When a Ga atom (with a share of the trapped electrons; neighbours O at 1.91, 1.91 and 1.92 Å; nearest metal Ga at 2.53 Å; 1.49 Å from the defect) at an O vacancy with one H 3.0 Å away (charge -1; as H on metal; the missing O was bonded to 3 Ga; the metals nearest to the vacant site are Ga at 1.5 Å, Ga at 1.8 Å, Ga at 2.3 Å, Ga at 3.2 Å and Ga at 3.5 Å) in a-Ga2O3 is calculated with r²SCAN (remark: a learned potential made the glass; metals trap two of the electrons), the increase in s-electron count within the atomic sphere relative to the same atom without the defect is 0.12.

We ran LAK on r²SCAN geometries on an O atom (neighbours Ga at 1.82 Å (which has 4 O), Ga at 1.83 Å (4 O), Zn at 2.05 Å (3 O); 2.93 Å from the defect) at an O vacancy holding two H (charge 0; as two H on metals; the missing O was bonded to 2 Ga and 1 Zn; nearest metals Ga at 1.7 Å, Ga at 2.0 Å, Zn at 2.4 Å, Zn at 3.0 Å and Zn at 3.3 Å) in amorphous GaZnO_x (Ga/Zn = 1/1) (remark: such values missed their lab check; a learned potential made the glass) and found that its nuclear quadrupole coupling constant C_Q of ¹⁷O is 5.15 MHz and its asymmetry parameter of the nuclear quadrupole interaction is 0.66.

When an O atom (bonded to 2 In and 1 Zn; to 3 In and 1 Zn without the defect; 3.06 Å from the defect) at an O vacancy (charge +2; the missing O was bonded to 1 In and 2 Ga; nearest metals Ga at 1.7 Å, Ga at 2.2 Å, In at 2.3 Å, Zn at 3.1 Å and In at 3.3 Å) in amorphous InGaZnO_x (In/Ga/Zn molar ratio 2/1/1) is calculated with HSE06 on r²SCAN geometries (remark: such values missed their lab check; a learned potential made the glass; includes a lasting rearrangement of the glass), the nuclear quadrupole coupling constant C_Q of ¹⁷O is 1.76 MHz.

We ran rev-vdW-DF2//r²SCAN+rVV10 on the reaction SiH2Cl2 → SiH2Cl* + Cl* (dissociative adsorption) on pristine Cu(110) surface (1.08 nm² cell) (remark: r2SCAN+rVV10 missed its lab check on barriers; a lower path may exist; other bonds change too) and found that its energy barrier of the reverse step is 0.98 eV.

When an O atom (bonded to 3 Ga; 3.82 Å from the defect) at an O vacancy holding one H (charge +1; as H on metal; the missing O was bonded to 3 Ga; nearest metals Ga at 1.8 Å, Ga at 1.9 Å, Ga at 2.2 Å, Ga at 3.6 Å and Ga at 3.8 Å) in amorphous InGaO_x (In/Ga = 1/5) is calculated with r²SCAN (remark: not checked against measurements; a learned potential made the glass; without the cell's charged background, about 0.2 eV higher per unit of positive charge; with the core hole its sign may differ), the initial-state ΔBE(O 1s) vs. the O mean in the defect-free film is 0.56 eV and the ΔEB(O 1s, initial state) with respect to the same site in the defect-free cell is -0.03 eV.

We ran r²SCAN on a defect pair of a missing O atom and La substituting for Hf (V(O)–La(Hf)) in hafnium silicate (HfSiO4) in I41/amd (charge -1, atom: Si with 3 O at 1.67 to 1.69 Å, 1.4 Å from the defect) (remark: the vacancy's electrons may be shared out unevenly) and found that its QTAIM atomic charge of Si in the ground state is 1.87 e and its Si Bader charge variation ΔQ with respect to the perfect lattice is -1.32 e.

When the product complex (PC) for ScHBr2 + H2 → ScH2Br + HBr (protolysis, gas phase) (singlet) is calculated with ωB97M-V//ωB97X-D3(BJ) (remark: not checked against measurements), the ΔH(298 K) relative to separated reactants is 160.2 kJ mol⁻¹.

When a single Mo adatom on Ta(110) with Ni in a quarter of its top layer is calculated with transition-state theory on RPBE with PBEsol's prefactor (remark: not checked against measurements; the added element's arrangement is assumed; the prefactor is assumed, and may be tenfold off), the single-path rate of place exchange between adatom and surface atom at 25 °C is 1.4e+07 s⁻¹, the single-path rate of place exchange between adatom and surface atom at 100 °C is 1.7e+08 s⁻¹, the single-path rate of place exchange between adatom and surface atom at 250 °C is 3.2e+09 s⁻¹ and the single-path rate of place exchange between adatom and surface atom at 400 °C is 1.6e+10 s⁻¹.

When Au substituting for Al (Au(Al)) in luzonite-type Ga0.75Al0.25As (an ordered alloy, in the growth that favours it most, with chemical potentials relative to the elements of 0 eV for Au and -1.17 eV for Al) is calculated with r²SCAN with HSE06 band edges (remark: not checked against measurements), the defect formation energy ΔHD,q (q = -1, EF = EV) is 2.21 eV, the defect formation energy ΔHD,q (q = -2, EF = EV) is 3.08 eV and the E_form (EF at midgap) is 1.38 eV.

When a defect pair of a missing In atom and Si substituting for In (V(In)–Si(In)) in CuAu-I ordered In0.5Ga0.5As (In and Ga in alternate (001) planes (the real alloy is mostly random), charge -2, Cs symmetry, local vibrational mode: the highest of 3) is calculated with r²SCAN, the proportion of the vibrational mode's kinetic energy localised on the silicon of the defect is 0.82, the normalized kinetic energy distribution (KED) weight in the mode for a neighboring As atom 2.40 Å away from the defect's Si is 0.10, the normalized kinetic energy distribution (KED) weight in the mode for a neighboring As atom 2.43 Å away from the defect's Si is 0.04 and the vibration angle of the defect's Si atom with respect to the c-axis is 81 degrees.

When an N atom (bonded to 2 C and Si, and to Zr of the surface) of intact adsorbed SiH2(NEt2)2 on bare monoclinic ZrO2(-111) (coverage 0.75 per nm²) is calculated with r²SCAN ΔSCF on r²SCAN+rVV10 geometries (remark: not checked against measurements), the ΔBE(N 1s) relative to N bonded to 2 C and Si in vapor-phase SiH2(NEt2)2 is 0.01 eV, the initial-state part of the N 1s shift (relative to N bonded to 2 C and Si in gaseous SiH2(NEt2)2) is 1.49 eV and the final-state (screening) part of the N 1s shift (relative to N bonded to 2 C and Si in gaseous SiH2(NEt2)2) is -1.48 eV.

We ran transition-state theory with Eckart tunneling on r²SCAN-D4//ωB97X-D3(BJ) on BH(CH3)2 + H2 → BH2CH3 + CH4 (gas-phase protonolysis) (remark: the same calculation in ωB97M-V missed its lab check on rates) and found that its log₁₀[k∞(100 °C)/(cm³ molec⁻¹ s⁻¹)] is -24.4, its log₁₀[k∞(200 °C)/(cm³ molec⁻¹ s⁻¹)] is -21.9, its log₁₀[k∞(300 °C)/(cm³ molec⁻¹ s⁻¹)] is -20.3 and its log₁₀[k∞(400 °C)/(cm³ molec⁻¹ s⁻¹)] is -19.1.